Simulation summary

- diamond cubic Si [Fd-3m], interstitial C, in the lowest form on its migration path: HSE06 (remark: the same calculation in r2SCAN missed its lab check) Ω_rel at q = 0 7.8 Å3
- face-centered cubic Ir, vacancy–Pd complex (VIr–PdIr), in the lowest-energy configuration along its migration path: RPBE (remark: the same calculation in PBEsol missed its lab check) relaxation volume -4.6 Å3
- Pt-Al compound PtAl [P213], off-center C on the Al site: r²SCAN Ω_rel (supercell size: 216 sites) 0.8 Å3, nearest defect atom–Pt distance 2.00 angstrom, C defect-atom offset from the site center, Δr 1.12 angstrom, net atomic charge of the C defect atom from Bader analysis -0.67 e
- Al-Ti compound Al3Ti [I4/mmm], Cu atom occupying a Ti lattice site (CuTi), TiAl3 prototype, Pearson symbol tI8: r²SCAN Ω_rel (supercell size: 256 sites) -3.0 Å3, nearest defect atom–Al distance 2.66 angstrom, net atomic charge of the Cu defect atom from Bader analysis -0.72 e
- alpha-Al2O3, P atom occupying an O lattice site (PO), most favourable atomic arrangement for each defect charge: DD-r2SCAN (remark: not checked against measurements) relaxation volume in charge state -1 with the Fermi level at the valence band maximum 19.2 Å3, relaxation volume in charge state -1 with the Fermi level at the conduction band minimum 11.1 Å3, formation energy shift per percent of tensile biaxial (001) strain, q = -1, at E_F = E_V -627 meV/%, strain derivative of the defect formation energy for uniaxial stress along [100] (tensile strain positive), charge state -1, E_F at the VBM, minimum over defect orientations -230 meV/%, strain coefficient of the formation energy (tension positive) for uniaxial loading along [100] with free lateral relaxation, most positive over orientations, charge -1, Fermi level at E_V -203 meV/%
- B2 NiAl [Pm-3m], In on Ni's site: RPBE (remark: not checked against measurements) relaxation volume 14.7 Å3, rate of change of formation energy with (001) in-plane biaxial tensile strain -94 meV/%, dE_f/dε (uniaxial stress ∥ [100], tensile ε > 0) -28 meV/%
- zinc-blende SiC, B atom occupying a C lattice site (BC), most favourable atomic arrangement for each defect charge: HSE06 (remark: the spin is unsure; not checked against measurements) relaxation volume in charge state +1 with the Fermi level at the valence band maximum 4.7 Å3, relaxation volume in charge state +1 with the Fermi level at the conduction band minimum 4.3 Å3, formation energy shift per percent of tensile biaxial (001) strain, q = +1, at E_F = E_V -90 meV/%, strain derivative of the defect formation energy for uniaxial stress along [110] (tensile strain positive), charge state +1, E_F at the VBM, minimum over defect orientations -75 meV/%, strain coefficient of the formation energy (tension positive) for uniaxial loading along [110] with free lateral relaxation, most positive over orientations, charge +1, Fermi level at E_V -19 meV/%
- monoclinic Ga2O3, W atom occupying a Ga lattice site (WGa), most favourable atomic arrangement for each defect charge: r²SCAN (remark: not checked against measurements) relaxation volume in charge state +1 with the Fermi level at the valence band maximum 5.5 Å3, relaxation volume in charge state +1 with the Fermi level at the conduction band minimum 12.7 Å3
- Ag [Fm-3m], substitutional As on the Ag site at the (111) intrinsic stacking fault: r2SCAN (VASP) relaxation volume far from the fault 2.2 Å3
- zincite (ZnO), vacancy–F complex (VZn–FO), most favourable atomic arrangement for each defect charge: HSEsol (remark: not checked against measurements) relaxation volume in charge state -1 with the Fermi level at the valence band maximum 2.9 Å3, relaxation volume in charge state -1 with the Fermi level at the conduction band minimum 0.6 Å3, formation energy shift per percent of tensile biaxial (001) strain, q = -1, at E_F = E_V -40 meV/%, strain derivative of the defect formation energy for uniaxial stress along [100] (tensile strain positive), charge state -1, E_F at the VBM, minimum over defect orientations -14 meV/%, strain coefficient of the formation energy (tension positive) for uniaxial loading along [100] with free lateral relaxation, most positive over orientations, charge -1, Fermi level at E_V -5 meV/%
- zinc-blende BAs, H–C complex (H_{i}–C_{As}), most favourable atomic arrangement for each defect charge: DD-r2SCAN (remark: not checked against measurements) Ω_rel at q = 0 -8.5 Å3, rate of change of formation energy with (001) in-plane biaxial tensile strain at charge 0 118 meV/%, strain derivative of the defect formation energy for uniaxial stress along [110] (tensile strain positive), charge state 0, minimum over defect orientations 13 meV/%, maximum ∂E_form/∂ε over orientations, uniaxial tension along [110] with lateral relaxation, charge state 0 103 meV/%
- wurtzite AlN [P63mc], Os on Al's site, in its lowest form at each charge: HSE06 (remark: not checked against measurements) relaxation volume in charge state +1 with the Fermi level at the valence band maximum 3.5 Å3, relaxation volume in charge state +1 with the Fermi level at the conduction band minimum 10.5 Å3, formation energy shift per percent of tensile biaxial (001) strain, q = +1, at E_F = E_V -50 meV/%, ∂E_form/∂ε for [100] uniaxial loading with free lateral relaxation, tensile strain positive, charge +1, Fermi energy at the VBM -18 meV/%
- Ta [Im-3m], In on Ta's site: r²SCAN (remark: the same calculation in PBEsol missed its lab check) relaxation volume 3.0 Å3, rate of change of formation energy with (110) in-plane biaxial tensile strain -36 meV/%, dE_f/dε (uniaxial stress ∥ [100], tensile ε > 0) -9 meV/%
- Pd-Al compound Pd2Al3 [P-3m1], Pd-on-Al antisite (PdAl), Wyckoff multiplicity 1, site symmetry -3m.: r²SCAN Ω_rel (supercell size: 135 sites) 2.8 Å3, Bader charge of the Pd antisite atom -0.58 e
- wurtzite GaN [P63mc], S on N's site next to a vacancy of N, in the lowest form on its migration path: HSE06 (remark: the pair may not be bound; a rival form or path lies close; not checked against measurements) relaxation volume in charge state +2 with the Fermi level at the valence band maximum 12.6 Å3, relaxation volume in charge state +2 with the Fermi level at the conduction band minimum 24.8 Å3
- rock-salt MgO, Au atom occupying a Mg lattice site (AuMg), most favourable atomic arrangement for each defect charge: r²SCAN (remark: not checked against measurements) Ω_rel at q = 0 10.5 Å3
- β-Si3N4, interstitial O (O_{i}), in the lowest-energy configuration along its migration path: PBEsol (remark: not checked against measurements) Ω_rel at q = 0 2.5 Å3
- cubic Sc2O3 [Ia-3], interstitial H, in its lowest form at each charge: HSE06 (remark: not checked against measurements) relaxation volume in charge state -1 with the Fermi level at the valence band maximum 3.7 Å3, relaxation volume in charge state -1 with the Fermi level at the conduction band minimum 2.4 Å3, formation energy shift per percent of tensile biaxial (001) strain, q = -1, at E_F = E_V -47 meV/%, strain derivative of the defect formation energy for uniaxial stress along [110] (tensile strain positive), charge state -1, E_F at the VBM, minimum over defect orientations -28 meV/%, strain coefficient of the formation energy (tension positive) for uniaxial loading along [110] with free lateral relaxation, most positive over orientations, charge -1, Fermi level at E_V -8 meV/%
- monoclinic HfO2, vacancy–Al complex (VO–AlHf), most favourable atomic arrangement for each defect charge: DD-r2SCAN (remark: not checked against measurements) relaxation volume in charge state +1 with the Fermi level at the valence band maximum -4.2 Å3, relaxation volume in charge state +1 with the Fermi level at the conduction band minimum -3.0 Å3, formation energy shift per percent of tensile biaxial (001) strain, q = +1, at E_F = E_V 159 meV/%, ∂E_form/∂ε for [100] uniaxial loading with free lateral relaxation, tensile strain positive, charge +1, Fermi energy at the VBM 43 meV/%
- WC-type TaN, Cr atom occupying a Ta lattice site (CrTa): RPBE (remark: not checked against measurements) relaxation volume -4.7 Å3, rate of change of formation energy with (001) in-plane biaxial tensile strain 113 meV/%, dE_f/dε (uniaxial stress ∥ [100], tensile ε > 0) 40 meV/%
- Si2N2O [Cmc21], F on O's site next to a vacancy of Si, in its lowest form at each charge: DD-r2SCAN (remark: not checked against measurements) relaxation volume in charge state -2 with the Fermi level at the valence band maximum 8.5 Å3, relaxation volume in charge state -2 with the Fermi level at the conduction band minimum -11.8 Å3
- bromellite (BeO), vacancy–vacancy complex (VO–VBe), most favourable atomic arrangement for each defect charge: DD-r2SCAN (remark: not checked against measurements) relaxation volume in charge state -2 with the Fermi level at the valence band maximum 2.4 Å3, relaxation volume in charge state -2 with the Fermi level at the conduction band minimum -13.9 Å3, formation energy shift per percent of tensile biaxial (001) strain, q = -2, at E_F = E_V -158 meV/%, ∂E_form/∂ε for [100] uniaxial loading with free lateral relaxation, tensile strain positive, charge -2, Fermi energy at the VBM -59 meV/%
- cubic Y2O3 [Ia-3], interstitial Ga, in the lowest form on its migration path: r²SCAN (remark: a rival form or path lies close; not checked against measurements) relaxation volume in charge state +1 with the Fermi level at the valence band maximum 10.7 Å3, relaxation volume in charge state +1 with the Fermi level at the conduction band minimum 15.0 Å3
- alpha-quartz SiO2, interstitial C (C_{i}), most favourable atomic arrangement for each defect charge: HSE06 (remark: not checked against measurements) Ω_rel at q = 0 19.4 Å3, rate of change of formation energy with (001) in-plane biaxial tensile strain at charge 0 -74 meV/%, strain derivative of the defect formation energy for uniaxial stress along [100] (tensile strain positive), charge state 0, minimum over defect orientations -62 meV/%, maximum ∂E_form/∂ε over orientations, uniaxial tension along [100] with lateral relaxation, charge state 0 -17 meV/%